Si substituting for Ir at the coincidence interface of IrAl(110) with O-terminated α-quartz SiO2(0001), substituting on the most compressed Ir site, one solute atom per 1.27 nm², matched at 10:6 surface cells, rotated by 0°, SiO2 strained by 1.4% and -0.6%; r2SCAN (remark: not checked against measurements; an idealized interface, with no sites tried inside the SiO2; the partner has distorted; the host has moments that may be an artifact); solute segregation energy, referenced to a substitutional site in bulk IrAl (negative values favour segregation): -2.91 eV
Si on the Al site at the coincidence interface between IrAl(110) and Ta-terminated TaN(0001) in the WC structure, one impurity atom per 1.14 nm², near-coincidence match of 9:16 surface cells, in-plane rotation 5.9°, misfit accommodated by straining TaN -0.4% and -4.2%; r2SCAN (remark: not checked against measurements; an idealized interface, with no sites tried inside the TaN); segregation energy at the most stable site, relative to a substitutional site in bulk IrAl (negative = favorable segregation): -1.04 eV
Co substituting for Al at the Σ5 (310)[001] symmetric tilt grain boundary in CsCl-type IrAl, one solute atom per 0.85 nm²; PBEsol (remark: not checked against measurements); segregation energy at the most stable site, relative to a substitutional site in bulk IrAl (negative = favorable segregation): -0.17 eV